Simulation summary

Compound  Symmetry  Case  Functional  Remark  Site-projected net spin of p character (PAW sphere) [electrons]
AlN  -  Si_Al–V_N, charge -1, spin 1/2, about Cs symmetry, nucleus: N with 4 Al at 1.88 to 2.00 Å, 2.0 Å from the atom with the most spin, mean of 2 alike  HSE  -  0.017
HfZrO4  Pc  W on Hf's site next to interstitial O, polar orthorhombic phase, Hf and Zr in alternate (001) planes, charge -1, spin 1/2, about C1 symmetry, nucleus: O with 1 W at 1.85 Å and 2 Zr at 2.30 to 2.38 Å, part of the defect, 1.85 Å from the atom with the most spin  HSE  -  -0.016
h-BN  P63/mmc  Mg on B's site next to a vacancy of N, at the measured lattice, charge +1, spin 1/2, about Cs symmetry, nucleus: N with 2 B at 1.42 Å and 1 Mg at 1.98 Å, with the most spin, mean of 2 alike  HSE  -  0.292
m-HfO2  -  La_Hf–Y_Hf, charge -1, spin 1/2, about C1 symmetry, nucleus: O with 1 Hf at 2.06 Å, 1 O at 2.13 Å, 1 Y at 2.17 Å and 1 La at 2.30 Å, with the most spin  HSE  this charge is never the stable one  0.473
baddeleyite (ZrO2)  -  Mg_Zr–H_i, charge 0, spin 1/2, about C1 symmetry, nucleus: O with 3 Zr at 2.08 to 2.17 Å and 1 O at 2.35 Å, 2.35 Å from the atom with the most spin  HSE  this charge is never the stable one  0.192
zircon-type HfSiO4  -  Al_Si–Si_Hf, charge -2, spin 1/2, about C1 symmetry, nucleus: O with 1 Si at 1.67 Å, 1 Al at 1.75 Å and 1 Hf at 2.22 Å, 1.67 Å from the atom with the most spin  HSE  -  0.038
theta-Al2O3  -  V_O–V_O, charge +1, spin 1/2, on the O site with 3 Al at a mean 1.83 Å and the O site with 3 Al at a mean 1.79 Å, about C1 symmetry, nucleus: O with 3 Al at 1.76 to 1.88 Å, 1.78 Å from the atom with the most spin  HSE  this charge is never the stable one  0.018
GaN  -  Cd_Ga–S_N, charge +1, spin 1/2, about C1 symmetry, nucleus: N with 3 Ga at 1.94 to 1.95 Å and 1 Cd at 2.21 Å, with the most spin  HSE  -  0.338
rutile (TiO2)  -  Ag_Ti, charge 0, spin 1/2, about D2h symmetry, nucleus: O with 2 Ti at 1.92 to 2.01 Å and 1 Ag at 2.01 Å, 2.01 Å from the atom with the most spin, mean of 4 alike  HSE  this charge is never the stable one  0.032
hexagonal La2O3  -  N_O–Si_La, charge +1, spin 1/2, on the O site with 6 La at a mean 2.73 Å, about Cs symmetry, nucleus: O with 4 La at 2.35 to 2.49 Å, 4.73 Å from the atom with the most spin  HSE  this charge is never the stable one  0.016
Si2N2O  Cmc21  N on O's site next to O on N's site, charge -1, spin 1/2, about C1 symmetry, nucleus: O with 2 Si at 1.62 Å, 3.5 Å from the atom with the most spin  HSE  this charge is never the stable one  0.005